Calculated properties

According to SevenNet-l3i5 (machine-learned potential), ZrTi5Sn2 [I4/mmm] (remark: doubtful: the cell and its end members may not have kept one structure) has a mixing enthalpy with respect to Pm-3m Ti<sub>3</sub>Sn and Pm-3m Zr<sub>3</sub>Sn of 22.33 meV atom⁻¹.